r2SCAN+rVV10 run on SiO2 (amorphous, surface OH: 4.1 nm⁻²), band of the bend of OH bonded to Hf and Si (the lower in wavenumber of 2 such; one mode per cell) at the reacting site before the step (O)2HfCl2* + H2O → (O)2HfCl(OH)* + HCl (earlier: HfCl4 binds at O-H and loses Cl as HCl, then the grafted group loses Cl as HCl to another O-H), 1.5 nm² surface cell (remark: such values missed their lab check in r2SCAN+rVV10; one small patch, and a learned potential made the glass; less sure, as it couples to atoms that were held) finished: harmonic wavenumber = 504 cm-1, harmonic wavenumber with D in place of H = 380 cm-1
LAK on r2SCAN geometries run on amorphous GaZnO_x (Ga/Zn = 1/5), Zn atom (bonded to 3 O; to 4 O without the defect; 2.47 Å from the defect) at an O vacancy (charge 0; the missing O was bonded to 4 Zn; nearest metals Zn at 1.5 Å, Zn at 1.8 Å, Zn at 1.9 Å, Zn at 2.5 Å and Zn at 3.3 Å) (remark: such values missed their lab check; a learned potential made the glass) finished: quadrupole coupling C_Q of ⁶⁷Zn = 44.2 MHz
r2SCAN+rVV10//rev-vdW-DF2 run on N(CH3)2 on Al/Co-terminated CoAl(110) at an initial Al adatom coverage of 14.3 × 10¹⁴ cm⁻², supercell area of 0.91 nm² (remark: the same calculation in rev-vdW-DF2 missed its lab check on clean surfaces; the slab's lower magnetic state isn't used) finished: formation energy (against CH4(g), NH3(g) and H2(g)) = 0.63 eV, change in adsorption energy from the clean surface (positive if weaker) = -0.65 eV
scalar-relativistic MP2 run on pair of neutral Os and Ir atoms in vacuum, state: lowest found, energy reference: free atoms (remark: not checked against measurements; lacks spin-orbit coupling, which matters here) finished: interaction energy (1.1 Å apart) = 181.4 eV, interaction energy (1.2 Å apart) = 108.7 eV, interaction energy (1.3 Å apart) = 63.61 eV, interaction energy (1.4 Å apart) = 35.71 eV, interaction energy (1.5 Å apart) = 18.48 eV
r2SCAN+rVV10 run on β-Si3N4(10-10) after adsorption of 3.0 hydrogen atoms per nm² on the clean surface, 1.32 nm² supercell (remark: a rebuilt layer, which a real surface needn't reach) finished: highest occupied level of the slab's upper half (relative to vacuum) = -5.08 eV, lowest unoccupied level of the slab's upper half (relative to vacuum) = -2.69 eV
PBE0-D3(BJ)/SMD//B3LYP-D4 run on the aqueous cleavage of the Si-O bond of SiF3-OAl(OH)3⁻ (a cluster model of a silicate of Al) by H3PO4, 3 further explicit waters, etchant at 1 mol/L, associative path (remark: this method missed its lab check; includes the metal's uptake of water; the metal may hold too few waters; forms with a further bridge, which can be much lower, were left out) finished: Gibbs energy of the fourth transition state relative to the separated reactants (H transfer, 25 °C) = -0.9 kJ/mol, Gibbs energy of the fourth intermediate relative to the separated reactants (adduct, 25 °C) = -1.8 kJ/mol, Gibbs energy of the fifth transition state relative to the separated reactants (Si-O breaks, 25 °C) = 28.6 kJ/mol, Gibbs energy of the product complex relative to the separated reactants (25 °C) = -7.9 kJ/mol
transition-state theory with Eckart tunneling on PW6B95-D3(BJ)//ωB97X-D3(BJ) run on addition reaction OsO4 + N2H4 → OsO3(NH2NH)(OH) in the gas phase (remark: not checked against measurements; part of the path wasn't followed, so the barrier may be higher; may be far slower at low pressure) finished: log10 of the rate constant in cm³ molecule⁻¹ s⁻¹ (100 °C, high-pressure limit) = -27.2, log10 of the rate constant in cm³ molecule⁻¹ s⁻¹ (200 °C, high-pressure limit) = -24.4, log10 of the rate constant in cm³ molecule⁻¹ s⁻¹ (300 °C, high-pressure limit) = -22.5, log10 of the rate constant in cm³ molecule⁻¹ s⁻¹ (400 °C, high-pressure limit) = -21.1
r2SCAN with semicore states run on amorphous InGaO_x (In/Ga = 1/5), Ga atom (bonded to 4 O at 1.81 to 1.88 Å), defect-free, melt-quenched sample 3 (remark: such values missed their lab check; a learned potential made the glass; the sign means little, as η is near 1) finished: quadrupole coupling C_Q of ⁷¹Ga = -17.0 MHz